Computed values

## monoclinic potassium aluminum tetrafluoride (Cm), nonmagnetic calculation
r2SCAN meta-GGA results
density ρ: 2.86 g cm⁻³
cohesive energy per atom: 4.96 eV atom⁻¹

## orthorhombic Hf2PbBaO6 (Imm2)
HSE06 hybrid DFT results
theoretical lowest direct bandgap: 5.12 eV
density ρ: 9.15 g cm⁻³
energy relative to competing phases: 21 meV/atom

## KSnF3 (P-1)
r2SCAN meta-GGA results
magnetic moment per atom: 0.00 μB per atom

## tetragonal silver(I) bromide (P4/nmm)
vdW-DF-cx results
theoretical lowest direct bandgap: 0.84 eV
expt.: AgBr (phase not stated): smallest direct gap = 4.44 eV (4.2 K, exciton peak plus binding energy, optical absorption)

## rhombohedral arsenic trihydride (R3m)
r2SCAN meta-GGA results
density ρ: 1.70 g cm⁻³
energy relative to competing phases: 91 meV/atom
cohesive energy per atom: 2.38 eV atom⁻¹
expt.: AsH3 (phase not stated): density = 1.96 g/cm³ (103 K)

## tetragonal FeRbSe2 (I-42d)
r2SCAN+rVV10 results
m*_DOS,e: 2.27 m_e
electron effective mass in the lightest direction: 1.61 m_e
electron effective mass in the heaviest direction: 6.96 m_e
splitting between the lowest and next conduction bands at the conduction band minimum: 0.24 eV
hole density-of-states effective mass: 2.32 m_e
effective hole mass mh* along the direction of smallest mass: 1.21 m_e

## cubic K4HBr3 (Pm-3m)
HSE06 hybrid DFT results
theoretical lowest direct bandgap: 4.78 eV

## monoclinic Ca2SrPN (Cc)
r2SCAN with spin-orbit coupling results
r2SCAN spin splitting at the valence band maximum: 4 meV
Rashba parameter at the VBM (r2SCAN): 0.08 eV Å
single-axis spin fraction at the valence band edge in r²SCAN: 94 %
r²SCAN-calculated overall uniaxial share of spin polarisation at the valence band edge: 93 %
spin splitting at the bottom of the conduction band with the r2SCAN meta-GGA: 0.000 meV

## monoclinic VSiN3 (Cc)
evGW0 results
theoretical bandgap energy: 2.76 eV

## LiBiSe2 (Fdd2)
HSE06 hybrid DFT results
theoretical lowest direct bandgap: 1.06 eV

## cubic GaNiSb (F-43m)
r2SCAN meta-GGA results
magnetic moment per atom: 0.00 μB per atom

## LaOI (P4/nmm)
r2SCAN, of the electrons alone, at long wavelengths results
optical anisotropy Δn: 0.128
n: 2.126